Relaxed structures from a DFT study of trisilylamine adsorbed on β-Si3N4(0001) with 6.0 OH and 6.0 NH per nm²

They can include metastable forms and reference structures, such as a clean host or a free molecule. Learned potentials proposed many of the starting structures, and made any amorphous part.

A slab (H45N61O9Si48), relaxed in r2SCAN+rVV10 with the first 60 atoms held:
163
Lattice="13.1581 0 0 -6.5791 11.3953 0 0 0 29" pbc="T T F"
H 10.907 0.976 5
H 6.859 1.361 5
H 1.971 1.461 5
H 4.328 4.775 5
H 0.28 5.159 5
H 8.55 5.26 5
H -2.251 8.573 5
H 6.859 8.957 5
H 1.971 9.058 5
H 4.546 1.866 5.36
H -0.657 2.727 5.36
H 9.268 3.005 5.359
H -2.033 5.664 5.36
H 5.922 6.525 5.36
H 2.689 6.803 5.359
H 4.546 9.463 5.36
H -0.657 10.323 5.36
H -3.89 10.602 5.359
N 8.772 0 6.197
Si 10.487 0.212 6.197
Si 7.731 1.379 6.197
Si 1.52 2.207 6.197
N -0.203 2.392 6.197
N 4.609 2.426 6.197
N 8.752 2.779 6.197
N 2.193 3.798 6.197
Si 3.908 4.011 6.197
Si 1.152 5.177 6.197
Si 8.099 6.006 6.197
N -1.97 6.225 6.197
N 6.376 6.191 6.197
N 2.173 6.577 6.197
N -4.386 7.597 6.197
Si -2.672 7.809 6.197
Si 7.731 8.975 6.197
Si 1.52 9.804 6.197
N -0.203 9.989 6.197
N 4.609 10.023 6.197
N -4.406 10.375 6.197
N 4.386 0 7.649
N 10.985 1.02 7.649
N 1.97 1.372 7.649
N 6.782 1.406 7.649
Si 5.059 1.591 7.649
Si -1.152 2.42 7.649
Si 9.251 3.586 7.649
N -2.193 3.799 7.649
N 4.406 4.818 7.649
N 0.203 5.205 7.649
N 8.549 5.171 7.649
Si -1.52 5.389 7.649
Si 5.427 6.218 7.649
Si 2.672 7.384 7.649
N 4.386 7.597 7.649
N -2.173 8.617 7.649
N 1.97 8.969 7.649
N 6.782 9.003 7.649
Si 5.059 9.188 7.649
Si -1.152 10.017 7.649
Si -3.908 11.183 7.649
N 8.772 0 9.12
Si 10.493 0.198 9.098
Si 7.74 1.391 9.098
Si 1.505 2.209 9.099
N -0.22 2.396 9.099
N 4.614 2.409 9.1
N 8.765 2.791 9.099
N 2.193 3.798 9.12
Si 3.914 3.997 9.099
Si 1.161 5.189 9.098
Si 8.082 6.008 9.098
N -1.965 6.207 9.099
N 6.357 6.195 9.101
N 2.187 6.59 9.101
N -4.387 7.597 9.12
Si -2.666 7.795 9.097
Si 7.739 8.988 9.099
Si 1.505 9.806 9.098
N -0.221 9.994 9.1
N 4.614 10.005 9.101
N -4.394 10.389 9.1
N 10.996 0.994 10.549
N 0.221 5.226 10.549
N 8.52 5.175 10.549
N -2.164 8.591 10.548
N 1.942 1.376 10.553
N 6.8 1.429 10.55
Si 5.078 1.587 10.564
Si -1.166 2.405 10.561
Si 9.246 3.607 10.56
N 4.415 4.792 10.552
Si -1.499 5.385 10.561
Si 5.413 6.202 10.566
Si 2.664 7.404 10.566
N 1.943 8.975 10.55
N 6.8 9.024 10.551
Si 5.079 9.184 10.565
Si -1.165 10.001 10.563
Si -3.914 11.201 10.564
N 4.386 -0.001 10.656
N -2.192 3.799 10.656
N 4.385 7.597 10.665
Si 10.471 0.223 12.016
Si 7.738 1.364 12.012
Si 1.531 2.218 12.019
N -0.172 2.423 11.967
N 4.568 2.443 11.97
N 8.766 2.735 11.964
Si 3.888 4.018 12.019
Si 1.151 5.157 12.018
Si 8.115 6.014 12.018
N -2.014 6.239 11.964
N 6.411 6.215 11.971
N 2.174 6.532 11.97
Si -2.691 7.812 12.011
Si 7.732 8.957 12.019
Si 1.537 9.816 12.017
N -0.167 10.013 11.97
N 4.568 10.043 11.97
N -4.4 10.331 11.97
N 8.772 0.002 12.141
N 2.191 3.797 12.145
N 8.771 7.595 12.145
H 4.124 1.814 12.641
H 9.534 2.647 12.63
H -0.479 3.133 12.631
H -2.465 5.617 12.635
H 2.936 6.453 12.642
H 6.105 6.925 12.637
H 4.108 9.422 12.636
H -3.634 10.262 12.641
H -0.491 10.706 12.646
H 1.85 0.437 13.249
H 6.026 1.982 13.227
H -1.296 8.984 13.2
O 10.923 1.092 13.322
O 2.03 1.388 13.332
O 6.765 1.357 13.324
H 11.841 1.399 13.257
H 8.446 4.238 13.258
O 4.342 4.886 13.324
O 0.174 5.114 13.325
H 5.261 5.19 13.262
O 8.64 5.186 13.322
H -0.534 5.774 13.282
H 1.847 8.053 13.289
O -2.212 8.673 13.312
O 6.753 8.915 13.323
O 2.072 8.995 13.323
H 6.03 9.559 13.26
H -2.162 11.371 13.71
H -0.111 8.037 15.099
H 1.844 11.223 15.168
Si -2.088 11.389 15.199
H 4.535 1.419 15.599
H -3.326 10.735 15.686
N -0.69 10.563 15.798
Si 7.356 0.053 16.168
Si -0.725 8.861 16.177
H 7.038 1.496 16.253
H -2.125 8.425 16.373
H 0.069 8.633 17.408
H 1.274 10.972 17.483

A slab (H45N61O9Si48), relaxed in r2SCAN+rVV10 with the first 60 atoms held:
163
Lattice="13.1581 0 0 -6.5791 11.3953 0 0 0 29" pbc="T T F"
H 10.907 0.976 5
H 6.859 1.361 5
H 1.971 1.461 5
H 4.328 4.775 5
H 0.28 5.159 5
H 8.55 5.26 5
H -2.251 8.573 5
H 6.859 8.957 5
H 1.971 9.058 5
H 4.546 1.866 5.36
H -0.657 2.727 5.36
H 9.268 3.005 5.359
H -2.033 5.664 5.36
H 5.922 6.525 5.36
H 2.689 6.803 5.359
H 4.546 9.463 5.36
H -0.657 10.323 5.36
H -3.89 10.602 5.359
N 8.772 0 6.197
Si 10.487 0.212 6.197
Si 7.731 1.379 6.197
Si 1.52 2.207 6.197
N -0.203 2.392 6.197
N 4.609 2.426 6.197
N 8.752 2.779 6.197
N 2.193 3.798 6.197
Si 3.908 4.011 6.197
Si 1.152 5.177 6.197
Si 8.099 6.006 6.197
N -1.97 6.225 6.197
N 6.376 6.191 6.197
N 2.173 6.577 6.197
N -4.386 7.597 6.197
Si -2.672 7.809 6.197
Si 7.731 8.975 6.197
Si 1.52 9.804 6.197
N -0.203 9.989 6.197
N 4.609 10.023 6.197
N -4.406 10.375 6.197
N 4.386 0 7.649
N 10.985 1.02 7.649
N 1.97 1.372 7.649
N 6.782 1.406 7.649
Si 5.059 1.591 7.649
Si -1.152 2.42 7.649
Si 9.251 3.586 7.649
N -2.193 3.799 7.649
N 4.406 4.818 7.649
N 0.203 5.205 7.649
N 8.549 5.171 7.649
Si -1.52 5.389 7.649
Si 5.427 6.218 7.649
Si 2.672 7.384 7.649
N 4.386 7.597 7.649
N -2.173 8.617 7.649
N 1.97 8.969 7.649
N 6.782 9.003 7.649
Si 5.059 9.188 7.649
Si -1.152 10.017 7.649
Si -3.908 11.183 7.649
N 8.772 -0.001 9.12
Si 10.493 0.197 9.098
Si 7.74 1.39 9.097
Si 1.505 2.209 9.098
N -0.221 2.397 9.099
N 4.614 2.409 9.1
N 8.765 2.791 9.099
N 2.193 3.798 9.119
Si 3.913 3.997 9.099
Si 1.161 5.19 9.098
Si 8.083 6.008 9.098
N -1.965 6.208 9.099
N 6.357 6.195 9.101
N 2.187 6.59 9.101
N -4.386 7.597 9.12
Si -2.666 7.796 9.099
Si 7.74 8.988 9.099
Si 1.505 9.806 9.099
N -0.221 9.993 9.1
N 4.614 10.004 9.101
N -4.394 10.389 9.1
N 10.996 0.993 10.549
N 6.8 1.427 10.548
N 0.22 5.227 10.549
N 8.522 5.176 10.549
N 1.942 1.376 10.551
Si 5.079 1.587 10.563
Si -1.168 2.405 10.56
Si 9.244 3.606 10.561
N 4.414 4.793 10.55
Si -1.5 5.385 10.561
Si 5.415 6.202 10.566
Si 2.665 7.404 10.565
N -2.163 8.59 10.553
N 1.943 8.973 10.551
N 6.801 9.024 10.551
Si 5.08 9.184 10.566
Si -1.165 10.002 10.564
Si -3.913 11.201 10.564
N 4.386 0 10.656
N -2.194 3.799 10.656
N 4.386 7.596 10.665
Si 10.472 0.222 12.018
Si 7.738 1.36 12.011
Si 1.529 2.22 12.013
N -0.173 2.425 11.965
N 4.57 2.446 11.97
N 8.762 2.733 11.963
Si 3.889 4.02 12.018
Si 1.15 5.158 12.017
Si 8.117 6.015 12.018
N -2.013 6.237 11.967
N 6.414 6.213 11.97
N 2.177 6.532 11.97
Si -2.686 7.814 12.019
Si 7.734 8.955 12.019
Si 1.535 9.815 12.019
N -0.168 10.016 11.969
N 4.57 10.042 11.971
N -4.4 10.332 11.97
N 8.774 0 12.146
N 2.191 3.797 12.142
N -4.384 7.596 12.145
H 4.133 1.818 12.646
H 9.525 2.654 12.635
H -0.48 3.135 12.63
H -2.474 5.615 12.631
H 2.944 6.443 12.636
H 6.102 6.913 12.642
H 4.109 9.422 12.637
H -3.633 10.261 12.641
H -0.492 10.712 12.642
H 1.849 0.429 13.227
H 6.026 1.983 13.2
H -1.303 8.98 13.249
O 10.926 1.091 13.322
O 6.753 1.345 13.312
O 2.021 1.381 13.325
H 11.845 1.397 13.257
H 8.425 4.248 13.283
O 4.332 4.893 13.323
O 0.172 5.116 13.322
H 5.261 5.169 13.289
O 8.643 5.191 13.325
H -0.553 5.758 13.256
H 1.865 8.04 13.26
O -2.216 8.66 13.332
O 6.756 8.915 13.324
O 2.06 8.988 13.323
H 6.033 9.559 13.262
H 4.392 0.035 13.703
H 6.268 3.466 15.119
Si 4.344 0.079 15.193
H 2.535 3.571 15.184
H -3.493 10.8 15.589
H -1.051 10.722 15.671
N 4.368 1.698 15.802
Si 2.871 2.528 16.179
Si 5.863 2.51 16.186
H 1.777 1.534 16.259
H 6.938 1.511 16.367
H 5.669 3.298 17.427
H 3.038 3.189 17.498

A slab (H45N61O9Si48), relaxed in r2SCAN+rVV10 with the first 60 atoms held:
163
Lattice="13.1581 0 0 -6.5791 11.3953 0 0 0 29" pbc="T T F"
H 10.907 0.976 5
H 6.859 1.361 5
H 1.971 1.461 5
H 4.328 4.775 5
H 0.28 5.159 5
H 8.55 5.26 5
H -2.251 8.573 5
H 6.859 8.957 5
H 1.971 9.058 5
H 4.546 1.866 5.36
H -0.657 2.727 5.36
H 9.268 3.005 5.359
H -2.033 5.664 5.36
H 5.922 6.525 5.36
H 2.689 6.803 5.359
H 4.546 9.463 5.36
H -0.657 10.323 5.36
H -3.89 10.602 5.359
N 8.772 0 6.197
Si 10.487 0.212 6.197
Si 7.731 1.379 6.197
Si 1.52 2.207 6.197
N -0.203 2.392 6.197
N 4.609 2.426 6.197
N 8.752 2.779 6.197
N 2.193 3.798 6.197
Si 3.908 4.011 6.197
Si 1.152 5.177 6.197
Si 8.099 6.006 6.197
N -1.97 6.225 6.197
N 6.376 6.191 6.197
N 2.173 6.577 6.197
N -4.386 7.597 6.197
Si -2.672 7.809 6.197
Si 7.731 8.975 6.197
Si 1.52 9.804 6.197
N -0.203 9.989 6.197
N 4.609 10.023 6.197
N -4.406 10.375 6.197
N 4.386 0 7.649
N 10.985 1.02 7.649
N 1.97 1.372 7.649
N 6.782 1.406 7.649
Si 5.059 1.591 7.649
Si -1.152 2.42 7.649
Si 9.251 3.586 7.649
N -2.193 3.799 7.649
N 4.406 4.818 7.649
N 0.203 5.205 7.649
N 8.549 5.171 7.649
Si -1.52 5.389 7.649
Si 5.427 6.218 7.649
Si 2.672 7.384 7.649
N 4.386 7.597 7.649
N -2.173 8.617 7.649
N 1.97 8.969 7.649
N 6.782 9.003 7.649
Si 5.059 9.188 7.649
Si -1.152 10.017 7.649
Si -3.908 11.183 7.649
N 8.774 0.004 9.118
Si 10.493 0.2 9.099
Si 7.738 1.391 9.102
Si 1.504 2.21 9.098
N -0.221 2.402 9.099
N 4.613 2.406 9.102
N 8.767 2.791 9.099
N 2.193 3.799 9.121
Si 3.914 3.993 9.099
Si 1.161 5.19 9.099
Si 8.082 6.005 9.098
N -1.966 6.21 9.102
N 6.357 6.192 9.101
N 2.186 6.59 9.1
N 8.768 7.594 9.12
Si -2.671 7.798 9.097
Si 7.738 8.986 9.097
Si 1.51 9.808 9.097
N -0.218 9.989 9.098
N 4.617 10.008 9.1
N -4.398 10.388 9.097
N 11.002 0.996 10.55
N 1.939 1.375 10.55
N 8.519 5.17 10.549
N -2.186 8.602 10.548
N 1.982 8.987 10.539
N 6.797 9.019 10.548
N 6.799 1.427 10.553
Si 5.079 1.579 10.567
Si -1.164 2.41 10.563
Si 9.244 3.599 10.565
N 4.415 4.789 10.551
N 0.22 5.229 10.552
Si -1.501 5.392 10.567
Si 5.412 6.199 10.563
Si 2.668 7.407 10.56
Si 5.076 9.183 10.562
Si -1.158 9.999 10.565
Si -3.915 11.2 10.559
N -2.193 3.804 10.667
N 4.389 7.593 10.663
N -2.198 11.39 10.657
N -0.134 9.99 11.918
Si 10.478 0.224 12.018
Si 7.723 1.343 12.028
Si 1.537 2.218 12.017
N -0.167 2.426 11.97
N 4.565 2.439 11.97
N 8.759 2.724 11.967
Si 3.891 4.015 12.018
Si 1.154 5.162 12.017
Si 8.107 6.006 12.014
N 6.405 6.211 11.972
N -2.014 6.253 11.978
N 2.179 6.535 11.966
Si -2.695 7.829 12.005
Si 7.725 8.952 12.013
Si 1.545 9.816 12.009
N 4.578 10.041 11.973
N -4.411 10.33 11.965
N 8.786 0 12.149
N 2.192 3.799 12.15
N 8.763 7.587 12.153
H 4.118 1.816 12.642
H 9.533 2.626 12.624
H -0.469 3.144 12.628
H -2.49 5.626 12.627
H 2.946 6.453 12.633
H 6.103 6.93 12.629
H 4.098 9.422 12.628
H -3.631 10.239 12.614
H -0.608 10.203 12.787
H 1.865 0.429 13.229
H 11.86 1.411 13.228
H 8.455 4.212 13.209
H 5.266 5.196 13.239
H -0.552 5.772 13.242
O -2.211 8.784 13.239
H 6.015 9.548 13.235
O 10.947 1.092 13.32
O 2.05 1.379 13.321
O 6.774 1.352 13.35
H 6.042 1.982 13.268
O 4.351 4.883 13.323
O 0.172 5.129 13.322
O 8.625 5.165 13.315
H 1.843 8.045 13.255
O 6.747 8.914 13.321
O 2.061 8.988 13.323
H -2.445 8.559 14.162
H -2.314 6.021 15.106
H -4.356 10.032 15.251
H -0.363 10.023 15.28
H 0.034 7.619 15.469
N -2.361 8.474 16.04
H 8.76 6.844 16.066
Si -0.635 8.8 16.067
Si -2.923 6.824 16.193
Si -3.467 9.778 16.413
H -2.66 10.988 16.698
H -2.53 6.234 17.497
H -0.151 8.991 17.457
H -4.303 9.436 17.589

A slab (H45N61O9Si48), relaxed in r2SCAN+rVV10 with the first 60 atoms held:
163
Lattice="13.1581 0 0 -6.5791 11.3953 0 0 0 29" pbc="T T F"
H 10.907 0.976 5
H 6.859 1.361 5
H 1.971 1.461 5
H 4.328 4.775 5
H 0.28 5.159 5
H 8.55 5.26 5
H -2.251 8.573 5
H 6.859 8.957 5
H 1.971 9.058 5
H 4.546 1.866 5.36
H -0.657 2.727 5.36
H 9.268 3.005 5.359
H -2.033 5.664 5.36
H 5.922 6.525 5.36
H 2.689 6.803 5.359
H 4.546 9.463 5.36
H -0.657 10.323 5.36
H -3.89 10.602 5.359
N 8.772 0 6.197
Si 10.487 0.212 6.197
Si 7.731 1.379 6.197
Si 1.52 2.207 6.197
N -0.203 2.392 6.197
N 4.609 2.426 6.197
N 8.752 2.779 6.197
N 2.193 3.798 6.197
Si 3.908 4.011 6.197
Si 1.152 5.177 6.197
Si 8.099 6.006 6.197
N -1.97 6.225 6.197
N 6.376 6.191 6.197
N 2.173 6.577 6.197
N -4.386 7.597 6.197
Si -2.672 7.809 6.197
Si 7.731 8.975 6.197
Si 1.52 9.804 6.197
N -0.203 9.989 6.197
N 4.609 10.023 6.197
N -4.406 10.375 6.197
N 4.386 0 7.649
N 10.985 1.02 7.649
N 1.97 1.372 7.649
N 6.782 1.406 7.649
Si 5.059 1.591 7.649
Si -1.152 2.42 7.649
Si 9.251 3.586 7.649
N -2.193 3.799 7.649
N 4.406 4.818 7.649
N 0.203 5.205 7.649
N 8.549 5.171 7.649
Si -1.52 5.389 7.649
Si 5.427 6.218 7.649
Si 2.672 7.384 7.649
N 4.386 7.597 7.649
N -2.173 8.617 7.649
N 1.97 8.969 7.649
N 6.782 9.003 7.649
Si 5.059 9.188 7.649
Si -1.152 10.017 7.649
Si -3.908 11.183 7.649
N 8.772 0 9.12
Si 10.493 0.198 9.098
Si 7.74 1.39 9.099
Si 1.504 2.209 9.098
N -0.221 2.397 9.1
N 4.615 2.408 9.102
N 8.766 2.791 9.099
N 2.192 3.798 9.118
Si 3.913 3.996 9.098
Si 1.16 5.189 9.099
Si 8.083 6.009 9.096
N -1.965 6.208 9.1
N 6.358 6.195 9.099
N 2.185 6.59 9.099
N -4.386 7.598 9.12
Si -2.665 7.796 9.099
Si 7.74 8.989 9.098
Si 1.504 9.806 9.098
N -0.222 9.995 9.101
N 4.613 10.005 9.099
N -4.392 10.389 9.101
N 10.997 0.993 10.55
N 4.413 4.793 10.549
N 8.523 5.175 10.545
N 1.941 8.973 10.55
N 6.799 9.025 10.549
N 1.942 1.377 10.55
N 6.802 1.429 10.553
Si 5.08 1.59 10.568
Si -1.165 2.405 10.564
Si 9.247 3.606 10.56
N 0.221 5.228 10.551
Si -1.5 5.387 10.564
Si 5.413 6.201 10.562
Si 2.664 7.403 10.563
N -2.163 8.592 10.551
Si 5.079 9.18 10.561
Si -1.165 10.003 10.565
Si -3.914 11.203 10.566
N 4.386 0.002 10.666
N -2.192 3.799 10.657
N 4.385 7.595 10.658
Si 10.474 0.215 12.015
Si 7.737 1.362 12.018
Si 1.535 2.22 12.017
N -0.169 2.421 11.971
N 4.574 2.451 11.974
N 8.763 2.736 11.968
Si 3.889 4.023 12.016
Si 1.153 5.16 12.018
Si 8.112 6.021 12.007
N -2.011 6.242 11.97
N 6.412 6.217 11.962
N 2.179 6.535 11.969
Si -2.688 7.817 12.019
Si 7.729 8.956 12.018
Si 1.538 9.815 12.017
N -0.166 10.018 11.97
N 4.564 10.033 11.964
N -4.403 10.331 11.97
N 8.775 0.001 12.143
N 2.192 3.8 12.138
N -4.386 7.598 12.146
H 4.121 1.831 12.645
H 9.53 2.66 12.637
H -0.484 3.126 12.639
H -2.459 5.614 12.639
H 2.947 6.445 12.633
H 6.092 6.903 12.644
H 4.105 9.413 12.631
H -3.636 10.242 12.637
H -0.475 10.725 12.637
H 11.86 1.399 13.226
H 8.46 4.217 13.182
H 1.865 0.446 13.261
O 10.953 1.063 13.321
O 6.765 1.327 13.33
O 2.062 1.394 13.322
H 6.053 1.984 13.281
O 4.318 4.895 13.327
O 0.184 5.125 13.33
H 5.254 5.142 13.337
O 8.627 5.17 13.3
H -0.551 5.754 13.264
H 1.868 8.04 13.256
O -2.234 8.685 13.324
O 6.751 8.916 13.323
H -1.315 8.989 13.26
O 2.06 8.988 13.323
H 6.027 9.558 13.259
H 10.848 3.75 13.943
H 6.558 4.182 15.035
H 9.083 0.593 15.162
Si 10.549 3.724 15.404
N 8.935 3.203 15.75
H -2.378 5.096 15.914
H 11.504 2.765 16.013
Si 7.628 4.312 16.062
H 8.133 5.701 16.087
Si 8.632 1.538 16.204
H 7.171 1.404 16.415
H 7.012 3.985 17.373
H 9.335 1.22 17.473
